Calculated properties

At the MACE-MPA-0 (machine-learned potential) level, FeRe4Si3 [No. 140] shows a shear modulus (Hill average) of 100.7 GPa, a Young's modulus (Hill average) of 274.3 GPa, an elastic constant C11 of 512.2 GPa, an elastic constant C12 of 300.8 GPa, an elastic constant C13 of 224.8 GPa and an elastic constant C33 of 468.5 GPa.